At the PBEsol+SOC level, CeIrGe3(100) in I4mm, tetragonal (4.4 Å film) shows a density of states within about 0.2 eV of the Fermi level of 1.590 states/eV per atom, a largest spin moment on one atom of 0.229 μB and a largest orbital moment on one atom, in size of 0.231 μB. At the hybrid DFT (HSE06) level, Sc4InC2S(11-20) in P-6m2, hexagonal (8.4 Å film) (remark: doubtful: it includes the strain energy of another functional's geometry) shows a surface energy of 1.7 J/m2. At the DFT (PBEsol) level, Ga2V2O7(010) in C2/m, monoclinic (4.3 Å film) shows a largest spin moment on one atom of 0.644 μB. According to DFT (PBEsol), Ca4Cu3AgTe4F4 in I-42m has an energy of mixing from CaCuTeF and CaAgTeF in the P4/nmm structure of 10.65 meV/atom. At the DFT-LDA level, Rh3Al(100) in I4/mmm, tetragonal (3.8 Å film) (remark: doubtful: it includes the strain energy of another functional's geometry) shows a surface energy of 2.8 J/m2. According to DFT (r2SCAN), the point defect Si_Ge in Ti4AlGeC2 in P-6m2, hexagonal (1 in 4) has a lattice constant a of 3.069 Å, a lattice constant c of 13.28 Å, a mean distance from the doped site to its 12 nearest neighbours of 2.894 Å and a change in volume per atom of -0.387 %. At the TPSS level, Mg substituting for Pb in pyrite-type PbO2 in Pa-3 (25% Mg) shows a net spin moment of the cell of 2.016 μB and a largest spin moment on one atom of 0.283 μB. According to HSE12s, LaVN2(10-10) in P3121, trigonal (11.2 Å film) has a theoretical band gap of 0.0 eV. According to DFT (PBEsol), Sc4P3S in Cmmm, orthorhombic has a density of states within about 0.4 eV of the Fermi level of 0.235 states/eV per atom, a shear modulus (Hill average) of 72.45 GPa, a Young's modulus (Hill average) of 176.9 GPa, a highest zone-centre vibration of the computed cell of 349.8 cm⁻¹, a Poisson's ratio (Hill average) of 0.221 and a longitudinal speed of sound in a polycrystal of 7.555 km/s. According to r2SCAN+D3(BJ)-ATM, Mg3Zn3S2Te4 in P1 has a theoretical widest gap near the Fermi level of 1.811 eV and a theoretical gap between filled and empty levels of 1.811 eV. At the DFT (PBEsol) level, BaMoF6(11-20) in R-3, rhombohedral (15.9 Å film) shows a net magnetic moment of 0.2 μB/atom. At the DFT (r2SCAN) level, Y3Rh2Ag in P4/mmm shows a lattice constant a of 3.448 Å, a lattice constant c of 10.72 Å, a density of 7.560 g/cm³, a mean distance to the nearest neighbour of 2.986 Å and a shortest distance between two atoms of 2.948 Å. According to DFT (PBEsol), the point defect As_Nb in D022 niobium trialuminide (11.1% As) has a density of states within about 0.4 eV of the Fermi level of 0.231 states/eV per atom. At the mBEEF level, a neutral C vacancy (next to 4 Al) in Al4Ta2C5 in C2/m (33-atom cell, from the pure elements) (remark: doubtful: it includes the strain energy of another functional's geometry) shows a formation energy of 1.4 eV. At the DFT (PBEsol) level, NiIn3(100) in P42/mnm, tetragonal (6.8 Å film) shows a density of states within about 0.2 eV of the Fermi level of 0.718 states/eV per atom. At the HISS level, In2Al(001) in C2/c, monoclinic (13.3 Å film) shows a density of states within about 0.2 eV of the Fermi level of 0.376 states/eV per atom. According to TM, a neutral N vacancy (site 1 of 2) in CsKNiC4N4 in C2/c (44-atom cell) has a net spin moment of the cell of 1 μB and a largest spin moment on one atom of 0.284 μB. According to PET-OMat-S (machine-learned potential), SnGe2SSe2 in P3m1, trigonal has a shear modulus (Hill average) of 20.06 GPa, a Young's modulus (Hill average) of 50.36 GPa, an elastic constant C11 of 76.55 GPa, an elastic constant C12 of 22.48 GPa, an elastic constant C13 of 23.86 GPa and an elastic constant C33 of 35.78 GPa. At the optB88-vdW level, LaRh2PtB in P4/mmm, tetragonal shows a density of states within about 0.4 eV of the Fermi level of 0.244 states/eV per atom. According to DFT (r2SCAN), the point defect Zn_Ga (site 1 of 2) in Sr2AgGa3 in Fmmm, orthorhombic (1 in 18) has a substitution energy of 0.5 eV. At the PET-OMat-S (machine-learned potential) level, LaRhSi2 in Cmcm, orthorhombic shows a bulk modulus of 107 GPa. According to hybrid DFT (HSE06), SrCu2Se2(11-20) in P-3m1, trigonal (6.2 Å film) has a theoretical band gap of 1.9 eV. At the DFT (PBEsol) level, the point defect H_i^× in Mg3MoO6 in R-3, rhombohedral (40-atom cell, from the pure elements) shows a formation energy of 0.2 eV. At the r2SCAN+rVV10 level, an isolated sheet of Hf2VS6 in R-3, rhombohedral (2 layers) shows a net magnetic moment of 0.1 μB/atom. According to DFT-LDA, TiTaNi2Si2(010) in Amm2, orthorhombic (3.9 Å film) has a work function of 4.7 eV. At the DFT (PBEsol) level, Ta2W4Mo in R-3m, rhombohedral shows a density of states within about 0.4 eV of the Fermi level of 0.411 states/eV per atom. At the DFT (r2SCAN) level, the point defect V_Ta^× in MgTa2Pd9 in P4/mmm, tetragonal (24-atom cell) shows a density of states within about 0.4 eV of the Fermi level of 0.617 states/eV per atom. At the SevenNet-l3i5 (machine-learned potential) level, HfCoGe in P-62m shows an elastic constant C44 of 69.43 GPa, a highest zone-centre vibration of the computed cell of 241.7 cm⁻¹, a Poisson's ratio (Hill average) of 0.356, a longitudinal speed of sound in a polycrystal of 4.588 km/s, a transverse speed of sound in a polycrystal of 2.171 km/s and an elastic Debye temperature of 293.6 K. According to r2SCAN-L, the point defect Li_Ag in YRhAuAg in Pmmm, orthorhombic (1 in 8) (remark: doubtful) has a density of states within about 0.4 eV of the Fermi level of 0.244 states/eV per atom. According to hybrid DFT (HSE06), LaBiO3 in R-3, rhombohedral has a volume of 17 Å³/atom. At the DFT (PBEsol) level, In6TaVO8 in Pmm2, orthorhombic (remark: doubtful: the cell and its end members may not have kept one structure) shows an energy of mixing from In3VO4 and In3TaO4 in the Imm2 structure of 5.922 meV/atom. According to hybrid DFT (HSE06), a (11-20)-oriented film of Ta3TiC4 (about 8 Å thick ({110} on the underlying cubic axes), with V for the outermost Ta) has a work function of 4.3 eV.